Simulation summary

Task: estimate the r²SCAN+U result for ThCr$_2$NaO$_8$ in I$\bar{4}$m2.
Answer: field gradient Vzz (Na) 0.33 ×10²¹ V/m², field gradient's asymmetry (Na) 0.00, quadrupole coupling size (Na) 0.827 MHz, highest NQR line (Na) 0.413 MHz, field gradient Vzz (Th) 29.5 ×10²¹ V/m² and field gradient's asymmetry (Th) 0.00

Q: What does r2SCAN meta-GGA give for RhRu$_3$Y$_2$ in R$\bar{3}$m?
A: The field gradient Vzz (Rh) is -6.86 ×10²¹ V/m² and the field gradient's asymmetry (Rh) is 0.00.

Task: estimate the r2SCAN meta-GGA result for SrRuGa2 in R-3m.
Answer: field gradient Vzz (Sr) -3.49 ×10²¹ V/m², field gradient's asymmetry (Sr) 0.00, quadrupole coupling size (Sr) 25.8 MHz, highest NQR line (Sr) 4.30 MHz, field gradient Vzz (Ru) 2.39 ×10²¹ V/m² and field gradient's asymmetry (Ru) 0.00

Task: estimate the r²SCAN+rVV10 result for C$_{12}$H$_{16}$Cl$_2$N$_2$O in P$\bar{1}$.
Answer: field gradient Vzz (O) -13.9 ×10²¹ V/m², field gradient's asymmetry (O) 0.81, quadrupole coupling size (O) 8.59 MHz and highest NQR line (O) 2.34 MHz